Simulation summary

## La2AgSi3 in P-6m2, no. 187
PET-OMat-S (machine-learned potential) results
shear modulus (VRH average): 37.84 GPa
VRH Young's modulus: 97.40 GPa
elastic modulus C11: 123.7 GPa
elastic modulus C12: 64.45 GPa
elastic modulus C13: 49.65 GPa
elastic modulus C33: 113.8 GPa

## Cu2CdSnTe4 in I-42m, +2.25% uniaxial strain along [100]
DFT (LDA) results
E_strained − E_unstrained: 1.577 meV per atom
stress along the uniaxial loading direction (positive for tension): 0.856 GPa

## LiH3SO in C2/m
RPA@r²SCAN results
remark: doubtful: the cell and its end members may not have kept one structure
mixing enthalpy with respect to C2/m LiH3O2 and C2/m LiH3S2: 84.20 meV per atom

## Ca2MgO3 in P-3m1, no. 164
ωB97X results
calculated minimum direct energy gap: 10.86 eV

## Al6As5Sb in P3m1, +3% biaxial strain in the (0001) plane, other dimensions held
DFT-r2SCAN results
calculated E_gap: 1.05 eV

## dimanganese nitride (Mn2N) in Pnnm, no. 58
DFT-PBEsol results
volume per atom: 9.3 A^3/atom

## HfMoWC2 in R3m, no. 160
LAK results
N(E) within ~0.2 eV of E_F: 0.613 states/eV per atom

## Na2CaPbCl6 in R3, no. 146
DFT (LDA) results
volume per atom: 25.4 A^3/atom